First-principles data

crystal, space group, method, bulk modulus [GPa]
Y4SnCBi, Cmcm, DFT (r2SCAN), 69
LaRh2As2, P4/nmm, DFT (r2SCAN), 142
CaLaAgS3, Cmcm, DFT (r2SCAN), 50
ZnMnF6, R-3, r²SCAN+U, 36
AuScSnS3, Cmcm, DFT (r2SCAN), 55
AgSbTeO6, P-31c, DFT (r2SCAN), 84
Sr2Cu2CoO2S2, I4/mmm, DFT (r2SCAN), 90
Tb10B2Br15, P-1, r²SCAN+rVV10, 33
La2Pt2Bi, P4/mbm, r²SCAN+rVV10, 92
Sc4Ni3Pd, R-3m, DFT (r2SCAN), 117
LiSmP4O12, C2/c, DFT (r2SCAN), 60
CaHfRh, P4/nmm, DFT (r2SCAN), 63
Sr2MgAg3As4, P-4m2, DFT (r2SCAN), 64
B20 TcSi, -, DFT (r2SCAN), 242
Na2BSO4F3, P-1, DFT (r2SCAN), 30
anatase-type tantalum oxide nitride, -, DFT (r2SCAN), 221
KNaS, Pnma, DFT (r2SCAN), 28
Ca2ZnSi, Amm2, DFT (r2SCAN), 45
C12H40As2Mn3N8S8, P-1, r²SCAN+rVV10, 14
Sc5RuPt4, P4/mmm, DFT (r2SCAN), 152
LaRh2SnP, P4/nmm, DFT (r2SCAN), 128
C8H8DyNO9, P-1, r²SCAN+rVV10, 34
Ca2Pd2Au3, C2/m, DFT (r2SCAN), 91
VNiPd2, I4/mmm, DFT (r2SCAN), 194